Simulation summary

crystal & space group & system & theory & remark & result \\
\hline
InAl$_3$N$_4$ & #8 & with the lattice vectors of GaAl$_3$N$_4$ & r²SCAN & - & hole conductivity effective mass (directional harmonic mean) 0.754 m_e \\
MnCoF$_4$ & #35 & uniaxial [010] strain of -1.6% & PBE & doubtful & hole conductivity effective mass (directional harmonic mean) 7.135 m_e \\
WZrSi$_2$ & #26 & - & MACE-MPA-0 (machine-learned potential) & - & bulk modulus B 155 GPa \\
Ru$_2$N & #166 & - & r²SCAN & - & unit cell dimension a 2.755 Å; cell parameter along the c axis 15.12 Å; calculated density 10.84 g/cm^3; mean NN distance 2.122 Å; minimum distance from Ru to its nearest neighbors 2.122 Å; longest center-to-vertex distance in the Ru coordination polyhedron 2.122 Å \\
RhCuAl$_4$ & #97 & - & PBE & - & average DOS within approximately ±0.2 eV of the Fermi level 0.402 states/eV per atom \\
rubidium graphite & #191 & biaxially strained by +2% in the (0001) plane, cell otherwise fixed & r2SCAN+D4 & - & average DOS within approximately ±0.2 eV of the Fermi level 0.227 states/eV per atom \\
BaSrTi2O6 & P4/mmm & P4/mmm order with 67% unlike pairs & SevenNet-0 (machine-learned potential) & - & cell volume per atom 12.7 Å^3/atom \\
RuIrSi$_4$ & #123 & - & AM05 & - & average DOS within approximately ±0.2 eV of the Fermi level 0.592 states/eV per atom \\
Pb$_2$SSe & #227 & - & MACE-MPA-0 (machine-learned potential) & - & cell volume per atom 28.7 Å^3/atom \\
LaOs3Si2 & P6/mmm & - & WC & doubtful & average DOS within approximately ±0.2 eV of the Fermi level 0.905 states/eV per atom \\
SnSi4C5 & P3m1 & -2% uniaxial strain along [1-100] & optB88-vdW & - & electron band mass 0.38 m_e \\
Pt3PdSi4 & Pm & +2.4% biaxial strain in the (100) plane & PBE & - & cell volume per atom 15.9 Å^3/atom \\
FeCo$_2$Ni$_4$Au & #25 & +2% equibiaxial strain in (100) & WC & - & average DOS within approximately ±0.2 eV of the Fermi level 1.018 states/eV per atom; near-E$_F$ spin polarization -67.42 %; maximum local spin moment 2.714 μB \\
MgZn$_2$O$_3$ & #156 & +0.75% equibiaxial strain in (0001) & PBEsol & - & energy difference ΔE with respect to the unstrained lattice 0.785 meV atom⁻¹; average in-plane normal stress (+ tensile, − compressive) 1.533 GPa \\
WMoS2Se2 & P-6m2 & -3% biaxial strain in the (0001) plane & PET-OMAD-S+D3(BJ) (machine-learned potential) & - & energy difference ΔE with respect to the unstrained lattice 28.73 meV atom⁻¹; average in-plane normal stress (+ tensile, − compressive) -9.198 GPa \\
In$_8$P$_7$As & #8 & - & PET-MAD-S 1.6 (machine-learned potential) & - & formation energy from the elements -0.38 eV per atom \\